Q: What does PBEsol ΔSCF on r2SCAN+rVV10 geometries give for a C atom (in C5HF6O2; bonded to O and 2 C; one of 2 alike) of reacted hexafluoroacetylacetone (enol) (split into C5HF6O2 (on Hf) and H (on O)) on hydroxylated m-HfO<sub>2</sub>(-111) with 2.3 terminal OH, 2.3 bridging OH and 2.3 H<sub>2</sub>O per nm² (areal coverage of 0.76 per square nanometer) (remark: its lab check passed, but had no case like this; other products may be lower; less sure, as electrons probably drifted into a level that the hole pulls down)?
A: The core-level C 1s binding energy (from the vacuum level of the adsorbate-free surface, calibrated to one measured line) is 292.34 eV.

Q: What does PBEsol ΔSCF on r2SCAN+rVV10 geometries give for a C atom (in C4H10Ga; bonded to 3 H and C; one of 2 alike) of reacted GaEt3 (split into C4H10Ga (on Ge) and C2H5 (on Ge)) on Ge(100)-p(2×2) (clean, buckled dimers) (areal coverage of 0.78 per square nanometer) (remark: its lab check passed, but had no case like this; other products may be lower)?
A: The core-level C 1s binding energy (from the vacuum level of the adsorbate-free surface, calibrated to one measured line) is 289.29 eV.

Task: estimate the HSE06 ΔSCF on r2SCAN+rVV10 geometries result for a C atom (in a molecule with no bond to the surface; bonded to 3 H and C; one of 2 alike) of intact adsorbed SiHMe(OEt)2 on silanol-terminated SiO<sub>2</sub> (α-cristobalite, (101) face) with 4.9 single ≡Si–OH sites per nm² (areal coverage of 0.61 per square nanometer) (remark: its lab check passed, but had no case like this).
Answer: core-level C 1s binding energy (from the vacuum level of the adsorbate-free surface, calibrated to one measured line) 290.56 eV

Task: estimate the HSE06 ΔSCF on r2SCAN+rVV10 geometries result for a C atom (in C2H5Al; bonded to 2 H, C and Al) of reacted AlEt3 (split into C2H5Al (on Ga and N) and 2 × C2H5 (on Ga)) on bare GaN(10-10) (coverage 1.01 per nm²) (remark: its lab check passed, but had no case like this; other products may be lower).
Answer: core-level C 1s binding energy (from the vacuum level of the adsorbate-free surface, calibrated to one measured line) 289.29 eV